First-principles data

formula & space group & method & remark & result \\
\hline
sodium calcium antimonide NaCaSb & F-43m & DD-r2SCANH with spin-orbit coupling & - & DD-r²SCANH direct–fundamental gap difference E$_g$,dir − E$_g$ 0.35 eV \\
VWC2 & P63/mmc & DFT (r2SCAN) & - & mass density 10.78 g/cc; ΔE vs. competing phases 169 meV/atom; cohesive energy 7.19 eV/atom; D(E$_F$) 0.21 per eV per atom \\
MoS$_2$Br$_{12}$ & C2/m & r2SCAN+U+rVV10 & - & theoretical bandgap energy 0.86 eV \\
manganese nickel arsenide MnNiAs & P-62m & DFT (r2SCAN) & the magnetic order is undecided & maximum local moment m$_{max}$ 3.80 μB; absolute spin polarisation at the Fermi level 0.0 % \\
iron chromium fluoride FeCrF$_6$ & R-3 & r2SCAN+rVV10 & - & mass density 3.99 g/cc; ΔE vs. competing phases 1 meV/atom; cohesive energy 4.63 eV/atom \\
Na-Pt-Pb compound Na$_2$PtPb & P6$_3$/mmc & DFT-PBEsol & - & mass density 8.11 g/cc; D(E$_F$) 0.48 per eV per atom \\
zirconium platinum antimonide Zr$_3$Pt$_3$Sb$_4$ & I-43d & r2SCAN+rVV10 & - & formation energy per atom -0.91 eV/atom \\
barium gallium tantalum oxide Ba$_2$GaTaO$_6$ & Fm-3m & DD-r2SCANH with spin-orbit coupling & - & DD-r²SCANH direct–fundamental gap difference E$_g$,dir − E$_g$ 0.00 eV \\
Mn3Fe2CrO8 & R3m & r2SCAN+U & - & theoretical smallest direct band-gap energy E$_g$,dir 1.76 eV \\
ZnMnO2 & R-3m & DFT (r2SCAN) & - & mass density 6.16 g/cc; ΔE vs. competing phases 78 meV/atom; cohesive energy 4.29 eV/atom \\
BiZnO$_2$I & P4mm & G0W0 from r2SCAN (with r2SCAN's spin-orbit coupling added) & - & theoretical min. direct gap (G0W0, incl. SOC) 3.26 eV; theoretical G₀W₀+SOC gap difference E$_g$(direct) − E$_g$(fundamental) 0.24 eV \\
NiSi$_3$P$_4$ & P-43m & DFT (r2SCAN) & - & formation energy per atom -0.28 eV/atom \\
FeU2N2 & I4/mmm & DFT (r2SCAN) & - & maximum local moment m$_{max}$ 1.99 μB; saturation magnetisation μ_0M_s 0.47 T; absolute spin polarisation at the Fermi level 67 % \\
thorium nickel phosphide ThNiP & Immm & DFT (r2SCAN) & - & V/N 18.5 Å3/atom \\
Ca2RuOs2B5 & C2 & DFT (r2SCAN) & - & V/N 14.0 Å3/atom \\
nickel zirconium sulfide NiZr$_2$S$_4$ & Cm & r2SCAN+rVV10 & - & mass density 4.60 g/cc; ΔE vs. competing phases -21 meV/atom; cohesive energy 5.75 eV/atom \\